Simulation summary

compound; symmetry; theory; result
In₄NPAs₂; P-42m; PET-MAD-S 1.6 (machine-learned potential); "elastic constant C44 37.43 GPa; Poisson's ratio (Hill average) 0.324; Vickers hardness (empirical estimate) 4.361 GPa; longitudinal speed of sound in a polycrystal 4.423 km/s; transverse speed of sound in a polycrystal 2.258 km/s; elastic Debye temperature 261.2 K"
SiBiTe3; R-3; PET-OMat-S+D3(BJ) (machine-learned potential); "elastic constant C44 14.16 GPa; Poisson's ratio (Hill average) 0.273"
KAgTe; P-62m; SevenNet-l3i5 (machine-learned potential); "elastic constant C44 7.42 GPa; highest zone-centre vibration of the computed cell 138.9 cm⁻¹; Poisson's ratio (Hill average) 0.353; longitudinal speed of sound in a polycrystal 2.853 km/s; transverse speed of sound in a polycrystal 1.360 km/s; elastic Debye temperature 148.5 K"
LuHfNbO₆; P-31c; SevenNet-0 (machine-learned potential); "elastic constant C44 76.77 GPa; Poisson's ratio (Hill average) 0.303; longitudinal speed of sound in a polycrystal 5.544 km/s; transverse speed of sound in a polycrystal 2.948 km/s; elastic Debye temperature 417.3 K"